Calculated properties

r2SCAN predicts that N on O's site in bixbyite In2O3 (Ia-3) (charge -1, C1 symmetry) has an interatomic distance d_N–In from the defect N, averaged over 4 adjacent In atoms of 2.133 Å and a net μ_spin of 0 μ_B.